Fd-3m ScNi2(100) on R-3m ScAlCO(01-12)
functional: r2SCAN+rVV10 with HSE06 band edges
remark: this method failed a lab check: a barrier's change between two metals on one substrate
electron injection barrier: 0.50 eV
hole injection barrier: 0.67 eV

PtZn/6H-SiC (0001̄) interface
functional: r2SCAN with HSE06 band edges
remark: this method failed its lab check
electron injection barrier: 1.20 eV
hole injection barrier: 1.71 eV

Al₂O₃ (100) [C2/m] covered by TiRe (110) [Pm3̄m]
functional: r2SCAN+rVV10 with HSE06 band edges
remark: this method failed a lab check: a barrier's change between two metals on one substrate
electron injection barrier: 2.07 eV
hole injection barrier: 4.57 eV

Pd (001) bonded to SrO-terminated SrTiO₃ (001)
functional: r2SCAN+rVV10 with HSE06 band edges
electron injection barrier: 1.50 eV

Mg (0001) bonded to CaF₂ (110)
functional: r2SCAN+rVV10 with HSE06 band edges
electron injection barrier: 2.78 eV

YNiSb (100) [F4̄3m] covered by TiAlN₂ (001) [P4/mmm] [rock salt (100)]
functional: r2SCAN+rVV10 with HSE06 band edges
remark: this method failed a lab check: a barrier's change between two metals on one substrate
electron injection barrier: 0.12 eV
hole injection barrier: 0.28 eV

TaRh₃/GaN (0001) interface
functional: r2SCAN with HSE06 band edges
remark: this method failed its lab check
electron injection barrier: 1.54 eV
hole injection barrier: 1.61 eV

Sc3RuC4 on CdTe(001)
functional: r2SCAN with HSE06 band edges
remark: this method failed its lab check
electron injection barrier: 0.30 eV
hole injection barrier: 0.94 eV